Calculated properties

TaMo<sub>6</sub> (space group R-3m) by r2SCAN -> mass density 11.28 g cm⁻³, average nearest-neighbor distance ⟨d<sub>NN</sub>⟩ 2.714 angstrom, lattice parameter a 4.483 angstrom, c lattice constant 19.21 angstrom, average Ta-site bond length (8 nearest neighbors) 2.757 angstrom
Li<sub>4</sub>AgNI<sub>2</sub> (space group Immm) by HSE06 -> mass density 3.942 g cm⁻³, average nearest-neighbor distance ⟨d<sub>NN</sub>⟩ 2.211 angstrom, lattice parameter a 4.188 angstrom, length of lattice vector b 6.571 angstrom, c lattice constant 12.35 angstrom, average Ag-site bond length (2 nearest neighbors) 2.094 angstrom
Zn<sub>4</sub>Te<sub>3</sub>Se (space group Amm2) by r2SCAN -> mass density 5.274 g cm⁻³, average nearest-neighbor distance ⟨d<sub>NN</sub>⟩ 2.557 angstrom, lattice parameter a 4.268 angstrom, length of lattice vector b 10.46 angstrom, c lattice constant 10.20 angstrom, average Zn-site bond length (4 nearest neighbors) 2.607 angstrom
KGaGeSeS<sub>3</sub> (space group P1) by r2SCAN -> mass density 3.142 g cm⁻³, average nearest-neighbor distance ⟨d<sub>NN</sub>⟩ 2.382 angstrom, lattice parameter a 6.255 angstrom, length of lattice vector b 6.319 angstrom, c lattice constant 6.350 angstrom, average distance between S and its 2 nearest neighbours 2.265 angstrom